DFT results

formula	space group	case	method	remark	result	experiment
Hf3Nb2N5	R-3m	at 3 GPa	DFT-r2SCAN	-	cell parameter a 3.147 Å; unit cell dimension c 38.73 Å; crystal density 11.87 g/cm³; average distance from each atom to its closest neighbor 2.222 Å; d_min(N–first shell) 2.202 Å; d_max from N to its first coordination shell 2.247 Å	-
rock salt AlN	-	-2% biaxial strain in the (001) plane	DFT-PBEsol	-	energy difference ΔE with respect to the unstrained lattice 11.50 meV/atom; ⟨σ_∥⟩ (tension positive) -11.72 GPa	-
orthorhombic ordered Hf1.5Zr0.5N	Immm	-	DFT-r2SCAN	-	average DOS within approximately ±0.4 eV of the Fermi level 0.395 states/eV per atom	-
orthorhombic ordered Cd0.75Zn0.25Te0.5Se0.5	Cmm2	-0.5% biaxial strain in the (010) plane	DFT-PBE	-	cell parameter a 8.841 Å; unit-cell parameter b 8.984 Å; unit cell dimension c 6.253 Å; crystal density 5.455 g/cm³; average distance from each atom to its closest neighbor 2.631 Å; d_min(Se–first shell) 2.521 Å	-
LiFeS2	C2/m	-	PET-OMat-S (machine-learned potential)	not the ground state	E_form -0.69 eV/atom	-
orthorhombic ordered Sn0.25Si0.75O2	Cmmm	+2.4% uniaxial strain along [100], other dimensions held	SCAN	-	calculated band gap 4.03 eV	-
trigonal ordered In0.5Ga0.5Sb	P3m1	+1% uniaxial strain along [11-20]	PBE+D3	-	calculated band gap 0.00 eV	unstrained In0.5Ga0.5Sb (alloy, F-43m): band gap 0.34 eV
CaZnO2	I41/amd	-	MACE-MPA-0 (machine-learned potential)	-	K_0 122 GPa	-